DFT results

beta-Ga2O3 (C2/m), point defect Ta_Ga, charge +1, spin 1/2, on the Ga site with 6 O at a mean 2.00 Å, about Cs symmetry, nucleus: Ta with 6 O at 1.97 to 2.14 Å, part of the defect and with the most spin; DD-PBE0 on HSE06 geometries (remark: transition-metal guests' couplings missed their lab check; sensitive to the k-mesh; rough, as it's sensitive to the k-mesh; the orbital term is left out, and may be large; the isotropic part lacks core polarization); axial ¹⁸¹Ta hyperfine coupling b (A∥ = a + 2b): -75.0 MHz
monoclinic ZrO2 (P21/c), Ta on Zr's site next to a vacancy of O, charge 0, spin 1/2, on the O site with 4 Zr at a mean 2.21 Å, about C1 symmetry, nucleus: Ta with 6 O at 2.03 to 2.22 Å, part of the defect and with the most spin; DD-PBE0 on HSE06 geometries (remark: transition-metal guests' couplings missed their lab check; the orbital term is left out, and may be large; the isotropic part lacks core polarization); axial ¹⁸¹Ta hyperfine coupling b (A∥ = a + 2b): -54.2 MHz
monoclinic HfO2 (P21/c), Sr on Hf's site next to Ta on Hf's site, charge 0, spin 1/2, about C1 symmetry, nucleus: Ta with 7 O at 1.86 to 2.23 Å, part of the defect, 3.87 Å from the atom with the most spin; HSE (remark: transition-metal guests' couplings missed their lab check; the isotropic part lacks core polarization; in a test radical the isotropic part was over 25% off the all-electron value); axial ¹⁸¹Ta hyperfine coupling b (A∥ = a + 2b): 0.11 MHz
α-Al2O3, point defect Ta_Al, charge 0, spin 1, about C3 symmetry, nucleus: Ta with 6 O at 2.04 to 2.12 Å, part of the defect and with the most spin; HSE (remark: transition-metal guests' couplings missed their lab check; the orbital term is left out, and may be large; the isotropic part lacks core polarization; in a test radical the isotropic part was over 25% off the all-electron value); axial ¹⁸¹Ta hyperfine coupling b (A∥ = a + 2b): -31.7 MHz
ZrHfO4 (Pc), Ta_Hf–H_i center, polar orthorhombic phase, Hf and Zr in alternate (001) planes, charge -1, spin 1/2, about C1 symmetry, nucleus: Ta with 1 H at 1.82 Å and 7 O at 2.01 to 2.75 Å, part of the defect and with the most spin; DD-PBE0 on HSE06 geometries (remark: transition-metal guests' couplings missed their lab check; the orbital term is left out, and may be large; the isotropic part lacks core polarization); axial ¹⁸¹Ta hyperfine coupling b (A∥ = a + 2b): 53.1 MHz